First-principles data

monoclinic Na2AlFeO4 (P2/m, #10) was studied in MACE-MPA-0 (machine-learned potential), where its average volume per atom equals 10 Å3/atom.
rhombohedral NaClF6 (R-3m, #166) was studied in r²SCAN, where its average volume per atom equals 14 Å3/atom.